Calculated properties

Task: estimate the HSE06 on r2SCAN geometries result for an O atom (bonded to 1 In, 1 Ga and 1 Zn; 2.63 Å from the defect) at interstitial H (charge -1; as H on metal; nearest metals Ga at 1.5 Å, Ga at 2.5 Å, Zn at 2.8 Å, Ga at 3.3 Å and Ga at 3.4 Å) in amorphous InGaZnO4 with a low mass density of 5.53 g cm⁻³ (remark: such values missed their lab check; a learned potential made the glass; usually not the lowest form at this charge; includes a lasting rearrangement of the glass).
Answer: quadrupole coupling C_Q of ¹⁷O 5.11 MHz